With rev-vdW-DF2, we obtain for β-MoHg2O4 (+2.4% uniaxial strain along [001], other dimensions held) a calculated band gap of 1.87 eV.

Calculations on Ge2C3 (R3m) (-3% biaxial strain in the (0001) plane) with GFN1-xTB (tight binding) yield a strain energy of 29.39 meV/atom and a mean in-plane stress (negative in compression) of -14.56 GPa.

With SevenNet-0 (machine-learned potential), we obtain for Sn2CuAg (P-3m1) a G_Hill of 11.12 GPa, an aggregate Young's modulus Y (VRH) of 31.51 GPa, a C11 of 83.21 GPa, a C12 of 69.33 GPa, a C13 of 47.75 GPa and a C33 of 79.39 GPa.

With GGA-PBE, we obtain for MgCdSSe (P3m1) (+1.5% biaxial strain in the (0001) plane, other dimensions held) a frequency of the lowest Γ-point optical mode (negative values denote imaginary frequencies) of 50.91 cm-1, an average high-frequency dielectric constant of 5.341 and a zero-frequency electronic refractive index (directional average) of 2.311.